Ta11V4 (P4_2/mnm) / r2SCAN / modulus of rigidity (G) 68 GPa / Young's modulus 184 GPa
CsV4S8 (C2) / r2SCAN / modulus of rigidity (G) 12 GPa / Young's modulus 31 GPa
Gd2Ni2In (Cmmm) / r2SCAN / modulus of rigidity (G) 37 GPa / Young's modulus 96 GPa
PbMgO3 (R3c) / HSE06 / E_form -1.6 eV/atom
stannite Cu2CdSnS4 (I-42m), (001) surface / r2SCAN (remark: may be polar) / specific surface energy 1.0 J m⁻²
Y3Zr2N4 (C2/m) / r²SCAN, harmonic / r2SCAN frequency of the lowest optical mode at Γ (negative values denote imaginary frequencies) 140 cm⁻¹ / r2SCAN maximum zone-center phonon frequency without the nonanalytic correction 527 cm⁻¹ / min. cell-doubling phonon freq. (r2SCAN, imaginary as negative) 79 cm⁻¹ / frequency of the most unstable phonon mode from r2SCAN (negative, or 0 if all modes are stable) 0 cm⁻¹ / highest r2SCAN phonon frequency 530 cm⁻¹ / phonon DOS centroid (r2SCAN) 293 cm⁻¹
Sr2AuGe2 (C2/m), interstitial Cu / r2SCAN / binding energy (BE) of one additional Cu atom -0.95 eV / relaxation volume of one Cu interstitial 19.2 Å3 / change in total magnetic moment of the cell on adding one Cu atom 0.00 Bohr magnetons
CrB-type HfAl (010) / PBEsol / work function φ 4.6 eV